RPBE predicts that Ag self-diffusion along the Σ5 (310)[001] symmetric tilt grain boundary in fcc Ag (remark: the same calculation in r2SCAN missed its lab check) has a vacancy formation energy of Ag of 0.42 eV and an E^f_SIA (Ag) of 0.27 eV.